According to transition-state theory on r2SCAN+rVV10, a single Os_ad on clean NiSi(010) (standard Pnma setting, b shorter than a and c) (remark: this method missed its lab check on barriers; probably depends on the cell's size; the thin slab distorts; the surface is metastable, as it has a lower form) has a rate per path of hopping in the second easiest direction (25 °C) of 1.1e-29 s⁻¹, a rate per path of hopping in the second easiest direction (100 °C) of 2.6e-21 s⁻¹, a rate per path of hopping in the second easiest direction (250 °C) of 9.1e-12 s⁻¹ and a rate per path of hopping in the second easiest direction (400 °C) of 1.8e-06 s⁻¹. According to transition-state theory on rev-vdW-DF2 with r2SCAN+rVV10's prefactor, a single Cl adatom on uncoated GaAs(110) (remark: the same calculation in r2SCAN+rVV10 missed its lab check on barriers) has a rate per path of hopping in the second easiest direction (25 °C) of 2e-07 s⁻¹, a rate per path of hopping in the second easiest direction (100 °C) of 0.0016 s⁻¹, a rate per path of hopping in the second easiest direction (250 °C) of 46 s⁻¹ and a rate per path of hopping in the second easiest direction (400 °C) of 14000 s⁻¹. At the transition-state theory on RPBE with r2SCAN+rVV10's prefactor level, a single Rh atom adsorbed on Mo(211) (remark: the same calculation in r2SCAN+rVV10 missed its lab check on barriers) shows a rate per path of hopping in the second easiest direction (25 °C) of 1.9e-11 s⁻¹, a rate per path of hopping in the second easiest direction (100 °C) of 7.4e-07 s⁻¹, a rate per path of hopping in the second easiest direction (250 °C) of 0.13 s⁻¹ and a rate per path of hopping in the second easiest direction (400 °C) of 100 s⁻¹. At the transition-state theory on PBEsol with r2SCAN+rVV10's prefactor level, an isolated manganese adatom on the (110) surface of copper subjected to 3% tensile biaxial strain (remark: not checked against measurements; the adatom is metastable, as it's lower once it enters or rearranges the surface) shows a rate per path of hopping in the second easiest direction (25 °C) of 4.8e-09 s⁻¹, a rate per path of hopping in the second easiest direction (100 °C) of 7.3e-05 s⁻¹, a rate per path of hopping in the second easiest direction (250 °C) of 4.3 s⁻¹ and a rate per path of hopping in the second easiest direction (400 °C) of 1900 s⁻¹.